Simulation summary

Calculations on Al2PtCo [No. 4] (+1.5% uniaxial strain along [100]) with optB86b-vdW yield a N(E) within ~0.2 eV of EF of 0.674 states/eV per atom, a spin polarisation of the electronic states near the Fermi level of -16.40 % and a maximum spin magnetic moment on a single atom of 0.508 μ_B.
Calculations on Zr4MoIr3 [I4/mmm] with r²SCAN yield a N(E) within ~0.2 eV of EF of 0.406 states/eV per atom.
With HSE06, we obtain for NbSnS2Se2 [P-3m1] a N(E) within ~0.2 eV of EF of 0.325 states/eV per atom.
With r²SCAN, we obtain for PdFeF6 [No. 148] a N(E) within ~0.2 eV of EF of 0.382 states/eV per atom, a spin polarisation of the electronic states near the Fermi level of -100 % and a maximum spin magnetic moment on a single atom of 4.111 μ_B.
Calculations on Ni3C [P6322] with PBEsol yield a N(E) within ~0.2 eV of EF of 0.644 states/eV per atom and an energy relative to the R-3c phase of 1.71 meV/atom.
With AM05+SOC, we obtain for IrNb [No. 123] a N(E) within ~0.2 eV of EF of 0.850 states/eV per atom and an average vF of 5.777 10⁵ m/s.
With N12, we obtain for Al5Ni2RuTi2 [No. 123] a N(E) within ~0.2 eV of EF of 0.615 states/eV per atom.
With HSE06, we obtain for La4Mg3Ge [No. 123] a N(E) within ~0.2 eV of EF of 0.650 states/eV per atom.
Calculations on Pt2IrGe4 [No. 12] with vdW-DF-C09 yield a N(E) within ~0.2 eV of EF of 0.266 states/eV per atom.
With LAK, we obtain for Cr2Mo3 [No. 123] (+1.2% uniaxial strain along [001]) a N(E) within ~0.2 eV of EF of 0.512 states/eV per atom.
Calculations on BiPbCa2O6 [No. 146] with r²SCAN yield a N(E) within ~0.2 eV of EF of 0.188 states/eV per atom.
Calculations on Zr3Sb4 [I4/mmm] with r²SCAN yield a N(E) within ~0.2 eV of EF of 0.441 states/eV per atom.